| formula | space group | case | method | cell volume per atom [Å³ per atom] |
|---|---|---|---|---|
| rhombohedral TlAuNAs | R3m, No. 160 | at 3 GPa | PET-OMat-S (machine-learned potential) | 20.4 |
| trigonal Hg3SeTe2 | P3m1, No. 156 | - | r2SCAN+D3(BJ) | 32.9 |
| Al4TeSe2S | P3m1 | - | PET-OMat-S+D3(BJ) (machine-learned potential) | 25.1 |
| trigonal MoC | P3m1, No. 156 | +3% biaxial strain in the (0001) plane | LDA | 11.8 |
| orthorhombic Na2AuP | Cmcm, No. 63 | -0.5% uniaxial strain along [001] | PET-MAD-S 1.6 (machine-learned potential) | 21.5 |
| Pb2Nb2O7 pyrochlore | - | -2.4% biaxial strain in the (001) plane | PBEsol | 13.5 |
| orthorhombic W3C | Pnma, No. 62 | - | PBEsol | 12.9 |
| BaNi2Ge2 | I4/mmm | - | PBE | 20.8 |